Computed values

formula  case  theory  remark  result
clean m-HfO2(-111)  N atom (bonded to 2 C and Si, and to Hf of the surface) of intact adsorbed SiH3(NiPr2), adsorbate coverage of 0.76 per nm²  r2SCAN ΔSCF on r2SCAN+rVV10 geometries  not checked against measurements; at best metastable, as a reacted form is lower  N 1s BE shift from the gas-phase SiH3(NiPr2) value for N with bonds to 2 C and Si -0.35 eV; initial-state part of the N 1s binding-energy shift relative to N bonded to 2 C and Si in gas-phase SiH3(NiPr2) 1.15 eV; final-state part of the N 1s binding-energy shift vs. N bonded to 2 C and Si in gas-phase SiH3(NiPr2) -1.50 eV
amorphous InGaZnO4 with 6.9 OH groups/nm²  N atom (in C6H19N3OTa; bonded to 2 C and Ta, and to Ga of the surface) of the adsorbed product of the step O-Ta(NMe2)4* + H2O → O-Ta(NMe2)3(OH)* + HNMe2 (earlier: Ta(NMe2)5 binds at O-H and loses NMe2 as HNMe2), adsorbate coverage of 0.86 per nm²  PBEsol ΔSCF on r2SCAN+rVV10 geometries  not checked against measurements; one small patch, and a learned potential made the glass; the surface is metastable, as it has a lower form; the product may have lower forms  core-level N 1s binding-energy shift relative to N bonded to 2 C and Ta in gaseous Ta(NMe2)5, a mean over 5 such atoms 0.25 eV
α-cristobalite SiO2(101) surface with 4.9 single silanol groups per nm²  N atom (in C8H21HfN2O; bonded to 2 C and Hf; one of 2 alike) of the adsorbed product of the step O-Hf(NEt2)3* + H2O → O-Hf(NEt2)2(OH)* + HNEt2 (earlier: Hf(NEt2)4 binds at O-H and loses NEt2 as HNEt2), adsorbate coverage of 0.61 per nm²  HSE06 ΔSCF on r2SCAN+rVV10 geometries  not checked against measurements; the product may have lower forms  N 1s core-level shift (CLS) vs. N bonded to 2 C and Hf in gas-phase TDEAH 0.01 eV
polar-oriented GaN with Si3N4 overlayers  N atom (bonded to 1 H at 1.02 Å and 3 Ga at 1.92 to 1.95 Å; 3.2 Å from the defect's centre; 1.0 Å into the GaN from the interface at the N face (000-1) of GaN) at a Si dangling bond (backed by three N) with added OH (charge 0; 1.4 Å into the amorphous Si3N4 from the interface at the N face (000-1) of GaN) in a stack  r2SCAN ΔSCF on HSE06 geometries  atoms' shifts narrowly missed their lab check; one small model of the interface  N 1s core-level shift (CLS) from the mean binding energy inside the GaN in the absence of the defect 0.76 eV
AlN  H-Be pair (H_i–Be_Al), charge 0, atom: N with 1 H at 1.02 Å and 3 Al at 1.89 Å, 1.0 Å from the defect  PBEsol ΔSCF on r2SCAN geometries  such values missed their lab check  N 1s binding energy shift with respect to the pristine bulk 0.87 eV
hydroxylated monoclinic ZrO2(001), with 7.5 bridging OH per nm²  N atom (in C8H26HfN4; bonded to H, 2 C and Hf) of reacted Hf(NMe2)4 (turned into C8H26HfN4 (with H2 from the slab, on O)), coverage 0.93 per nm²  PBEsol ΔSCF on r2SCAN+rVV10 geometries  not checked against measurements; other products may be lower  N 1s binding energy minus that of N bonded to 2 C and one Hf in Hf(NMe2)4 gas 2.11 eV
hydroxylated α-Al2O3(0001), with 15.3 bridging OH per nm²  N atom (in a molecule with no bond to the surface; bonded to N and C) of intact adsorbed benzotriazole, coverage 0.73 per nm²  PBEsol ΔSCF on r2SCAN+rVV10 geometries  not checked against measurements  core-level N 1s binding-energy shift (relative to N bonded to N and C in gaseous benzotriazole) -1.21 eV
(0001) face of beta-Si3N4 bearing 6.0 OH and 6.0 NH species per square nanometre  N atom (in C11H24N3Zr; bonded to H, 2 C and Zr) of reacted ZrCp(NMe2)3 (turned into C11H24N3Zr (with H from the slab, on O)), adsorbate coverage of 0.67 per nm²  r2SCAN ΔSCF on r2SCAN+rVV10 geometries  not checked against measurements; the surface is metastable, as it has a lower form; other products may be lower  nitrogen 1s core-level binding-energy shift relative to gas-phase CpZr(NMe2)3 N bonded to 2 C and Zr, averaged over 3 atoms 2.32 eV; initial-state part of the N 1s shift (relative to N bonded to 2 C and Zr in gaseous ZrCp(NMe2)3, a mean over 3 such atoms) 2.50 eV; final-state (screening) part of the N 1s shift (relative to N bonded to 2 C and Zr in gaseous ZrCp(NMe2)3, a mean over 3 such atoms) -0.18 eV
hydroxylated anatase TiO2(001) surface (4.7 terminal OH/nm²)  N atom (bonded to 2 C, and to Ti of the surface) of intact adsorbed imidazole, adsorbate coverage of 0.78 per nm²  r2SCAN ΔSCF on r2SCAN+rVV10 geometries  not checked against measurements; the real surface's full reconstruction is left out  core-level N 1s binding-energy shift (relative to N bonded to 2 C in gaseous imidazole) 0.67 eV; initial-state part of the N 1s shift (relative to N bonded to 2 C in gaseous imidazole) 2.32 eV; final-state (screening) part of the N 1s shift (relative to N bonded to 2 C in gaseous imidazole) -1.65 eV
GaN  Sn-B pair (SnGa–BGa), charge +1, atom: N with 1 B at 1.69 Å, 2 Ga at 2.02 to 2.03 Å and 1 Sn at 2.08 Å, 1.7 Å from the defect  HSE06 ΔSCF on r2SCAN geometries  such values missed their lab check  N 1s binding energy shift with respect to the pristine bulk 0.93 eV
hexagonal BN  vacancy-C pair (VN–CB), at the measured lattice, charge -2, atom: N with 2 B at 1.44 to 1.49 Å and 1 C at 1.85 Å, 1.3 Å from the defect  HSE06 ΔSCF on r2SCAN geometries  such values missed their lab check  N 1s binding energy shift with respect to the pristine bulk -2.04 eV
TiN(001)/m-ZrO2(010)/TiN(001) stack with 5.5 extra O atoms per nm²  N atom (bonded to 1 C at 1.32 Å and 5 Ti at 2.26 to 2.46 Å; bonded to the added C; in the electrode's outer plane) at interstitial C (1.3 Å outside the electrode's outer plane) in a stack  LAK ΔSCF on r2SCAN geometries  atoms' shifts narrowly missed their lab check; one small model of the interface  N 1s core-level shift relative to the same atom in the defect-free structure 1.88 eV